{"compound": "monoclinic Cu2S3Si", "method": "r²SCAN+rVV10", "magnetic moment [Bohr magnetons per atom]": 0.0}